Relaxed structures from a DFT study of the reaction Ni(CH2CHCH2)(Cp)* + H* → Ni(Cp)* + CH3CHCH2* on Al/Ni-terminated NiAl(110) precovered with 10.7 H per nm²

They can include metastable forms and reference structures, such as a clean host or a free molecule. Learned potentials proposed many of the starting structures, and made any amorphous part.

A slab (Al32H10Ni32), relaxed in rev-vdW-DF2 with the first 32 atoms held:
74
Lattice="9.9787 0 0 -3.3262 9.408 0 0 0 27.5" pbc="T T F"
Ni 0 0 6
Al 2.495 0 6
Ni 4.989 0 6
Al 7.484 0 6
Al -0.832 2.352 6
Ni 1.663 2.352 6
Al 4.158 2.352 6
Ni 6.652 2.352 6
Ni -1.663 4.704 6
Al 0.832 4.704 6
Ni 3.326 4.704 6
Al 5.821 4.704 6
Al -2.495 7.056 6
Ni 0 7.056 6
Al 2.495 7.056 6
Ni 4.989 7.056 6
Al 0.832 1.176 8.037
Ni 3.326 1.176 8.037
Al 5.821 1.176 8.037
Ni 8.316 1.176 8.037
Ni 0 3.528 8.037
Al 2.495 3.528 8.037
Ni 4.989 3.528 8.037
Al 7.484 3.528 8.037
Al -0.832 5.88 8.037
Ni 1.663 5.88 8.037
Al 4.158 5.88 8.037
Ni 6.653 5.88 8.037
Ni -1.663 8.232 8.037
Al 0.832 8.232 8.037
Ni 3.326 8.232 8.037
Al 5.821 8.232 8.037
Ni 4.969 0.034 10.031
Al 9.118 2.34 10.046
Al 4.123 2.358 9.994
Al -2.456 7.033 10.043
Al -0.839 9.398 9.998
Ni 6.642 9.375 10.039
Ni 1.645 2.37 10.075
Ni 6.635 2.356 10.078
Al 0.837 4.71 10.122
Al 5.834 4.702 10.098
Ni 0.037 7.046 10.099
Ni 5.035 7.026 10.068
Al 2.541 7.094 10.078
Al 4.14 9.387 10.072
Ni -1.639 4.705 10.196
Ni 3.319 4.732 10.168
Al 0.816 1.109 12.043
Ni 3.261 1.183 11.972
Ni 4.846 3.372 12.009
Ni -1.61 8.244 12.035
Ni 8.298 1.138 12.087
Al 5.798 1.176 12.087
Ni -0.09 3.327 12.146
Al 4.282 5.852 12.148
Al 5.867 8.238 12.055
Al 0.875 8.307 12.054
Al 7.388 3.53 12.155
Al 2.378 3.564 12.164
Al -0.691 5.837 12.187
Ni 6.751 5.963 12.168
Ni 1.789 6.067 12.158
Ni 3.355 8.322 12.347
H 3.826 2.455 12.991
H -2.051 6.903 13.019
H -0.588 9.278 12.96
H 8.738 2.474 13.056
H 3.016 6.806 13.106
H 4.633 9.165 13.105
H 1.014 3.337 13.324
H 5.685 5.874 13.345
H 0.683 6.112 13.337
H 2.262 9.049 13.274
